DFT results

the protonolysis reaction SiH<sub>3</sub>N(CH<sub>3</sub>)<sub>2</sub>(g) + HCl(g) → SiH<sub>3</sub>Cl(g) + HN(CH<sub>3</sub>)<sub>2</sub>(g) was studied in ωB97M-V//ωB97X-D3(BJ), where its molar reaction enthalpy Δ<sub>r</sub>H at T = 298 K equals -39.6 kJ/mol, its Gibbs free energy of the products relative to the reactants at 100 °C and 1 bar equals -42.8 kJ/mol, its Gibbs free energy of the products relative to the reactants at 200 °C and 1 bar equals -43.5 kJ/mol, its Gibbs free energy of the products relative to the reactants at 300 °C and 1 bar equals -44.1 kJ/mol and its Gibbs free energy of the products relative to the reactants at 400 °C and 1 bar equals -44.6 kJ/mol.